| Compound | Symmetry | Case | Theory | Net spin on all the Mg atoms [electrons] | Net spin on all the O atoms [electrons] | Net spin on all the Sc atoms [electrons] |
|---|---|---|---|---|---|---|
| MgO | Fm-3m | Sc on Mg's site next to a vacancy of Mg, charge +2, spin 3/2, about C2v symmetry | r2SCAN on HSE06 geometries | -0.07 | 3.07 | 0.00 |